crystal & symmetry & theory & remark & formation energy [eV/atom] \\
\hline
AlPSnS & P3m1 & LDA & - & -0.43 \\
VAg$_2$ & C2/m & PBEsol & - & 0.32 \\
MnPt$_2$ & C2/m & optPBE-vdW & - & -0.36 \\
MgCs2SiTeSe3 & Cm & r²SCAN & - & -1.12 \\
ZrPt$_2$Se$_6$ & C2/m & r²SCAN & doubtful: it includes the strain energy of another functional's geometry & -0.78 \\
C2H3P5O2 & P212121 & rVV10 & - & -0.23 \\
MnPtPdNi$_5$ & P4/mmm & PET-OMat-S (machine-learned potential) & - & -0.06 \\
AlSBr & P3m1 & r2SCAN+D3(BJ) & - & -1.36 \\